With MACE-MPA-0 (machine-learned potential), we obtain for Co5MoSi4 in P4/mmm a V/N of 11 Å3/atom. Calculations on HgIn4P4S in R3m with HSE06 yield a V/N of 26 Å3/atom.